Simulation summary

ScCu4In (space group F-43m); MS2; ΔEf -0.31 eV atom⁻¹
Ca2AgAl7 (space group P4mm); PBEsol; ΔEf -0.25 eV atom⁻¹
CaLaAu4 (space group Imm2); r²SCAN+SOC; ΔEf -0.83 eV atom⁻¹
Ta3ZrC4 (space group P-6m2); TM; ΔEf -0.66 eV atom⁻¹